Q: What does HSE06 give for GdMo16O44 (gadolinium molybdenum oxide) (#1)?
A: The calculated energy gap is 0.62 eV.